Simulation summary

ilmenite-type CuVO3 (space group R-3)
functional: r²SCAN+U
D_calc: 5.35 g/cm3
energy relative to competing phases: 15 meV/atom

intermetallic Ni2IrGa3 (space group P-3m1)
functional: r²SCAN
D_calc: 11.30 g/cm3
energy relative to competing phases: 85 meV/atom
cohesive energy: 4.49 eV atom⁻¹
density of states at the Fermi level: 0.63 per eV per atom

NiIrWO6 (space group Cmm2)
functional: r²SCAN
D_calc: 9.18 g/cm3
energy relative to competing phases: 89 meV/atom
cohesive energy: 5.64 eV atom⁻¹

intermetallic WRh4Zn3 (space group P4/mmm)
functional: r²SCAN
D_calc: 11.98 g/cm3
energy relative to competing phases: 14 meV/atom
cohesive energy: 4.68 eV atom⁻¹
density of states at the Fermi level: 0.28 per eV per atom

ZnAl4As4Se (space group R3m)
functional: r²SCAN
D_calc: 4.01 g/cm3
energy relative to competing phases: 4 meV/atom
cohesive energy: 3.65 eV atom⁻¹

intermetallic BaAgAl3 (space group I4mm)
functional: r²SCAN
D_calc: 4.61 g/cm3
energy relative to competing phases: 25 meV/atom
cohesive energy: 3.41 eV atom⁻¹
density of states at the Fermi level: 0.43 per eV per atom

CuAl5Te8 (space group C2)
functional: r²SCAN+rVV10
D_calc: 4.79 g/cm3
energy relative to competing phases: -1 meV/atom
cohesive energy: 3.54 eV atom⁻¹

MgNiIn4Al4F30 (space group P-1), spin polarization neglected
functional: r²SCAN+rVV10
D_calc: 4.27 g/cm3
cohesive energy: 4.67 eV atom⁻¹

FeB3 (iron boride) (space group Pmm2)
functional: r²SCAN
D_calc: 5.07 g/cm3
energy relative to competing phases: 64 meV/atom
cohesive energy: 5.88 eV atom⁻¹
density of states at the Fermi level: 0.16 per eV per atom

Bi6Cu5O12 (bismuth copper oxide) (space group P-1)
functional: r²SCAN+U+rVV10
D_calc: 8.27 g/cm3
energy relative to competing phases: 53 meV/atom

BaSc11Zr4N16 (barium scandium zirconium nitride) (space group I4/mmm)
functional: r²SCAN
D_calc: 5.23 g/cm3
cohesive energy: 6.49 eV atom⁻¹
density of states at the Fermi level: 0.123 per eV per atom

LiTaN2 (lithium tantalum nitride) (space group R-3m)
functional: r²SCAN
D_calc: 8.61 g/cm3
energy relative to competing phases: 47 meV/atom
cohesive energy: 6.01 eV atom⁻¹

BaLaThSc2Si2S (space group P4/nmm)
functional: r²SCAN
D_calc: 5.28 g/cm3
cohesive energy: 5.10 eV atom⁻¹
density of states at the Fermi level: 0.693 per eV per atom

MoAl4 (space group Im-3m)
functional: r²SCAN
D_calc: 3.33 g/cm3
cohesive energy: 4.05 eV atom⁻¹
expt.: MoAl4 (Cm): density 4.287 g/cm³ (X-ray)

MgZn3Pt2O8 (space group Cmm2)
functional: r²SCAN
D_calc: 7.89 g/cm3
energy relative to competing phases: 22 meV/atom
cohesive energy: 4.29 eV atom⁻¹

Sr4O3(O2) (space group P4/mmm)
functional: r²SCAN
D_calc: 4.84 g/cm3
cohesive energy: 5.00 eV atom⁻¹

LaBiO3 (lanthanum bismuth oxide) (space group P-43m)
functional: r²SCAN+U
D_calc: 7.17 g/cm3
energy relative to competing phases: 15 meV/atom

Zn3FeTa2N6 (zinc iron tantalum nitride) (space group P2_1)
functional: r²SCAN
D_calc: 7.68 g/cm3
energy relative to competing phases: 59 meV/atom
cohesive energy: 5.09 eV atom⁻¹

L12 Pt3Zn (space group Pm-3m)
functional: r²SCAN
D_calc: 18.28 g/cm3
energy relative to competing phases: -5 meV/atom
cohesive energy: 4.99 eV atom⁻¹
density of states at the Fermi level: 0.91 per eV per atom

Cs2W2O7 (cesium tungsten oxide) (space group P2_12_12)
functional: r²SCAN+U+rVV10
D_calc: 6.81 g/cm3
energy relative to competing phases: -1 meV/atom

NiAl2O4 (nickel aluminum oxide) (space group P1)
functional: r²SCAN+U
D_calc: 4.49 g/cm3
energy relative to competing phases: 27 meV/atom
expt.: NiAl2O4 (spinel, Fd-3m): density 4.5 g/cm³ (X-ray density)

Pd4PbP8 (palladium lead phosphide) (space group P-1)
functional: r²SCAN
D_calc: 5.99 g/cm3
energy relative to competing phases: 68 meV/atom
cohesive energy: 3.96 eV atom⁻¹

Be4BCl3F8 (space group Amm2)
functional: r²SCAN
D_calc: 1.89 g/cm3
energy relative to competing phases: 24 meV/atom
cohesive energy: 4.90 eV atom⁻¹

Sr3As2S6 (space group P2_1/c)
functional: optB86b-vdW
D_calc: 3.69 g/cm3
energy relative to competing phases: 25 meV/atom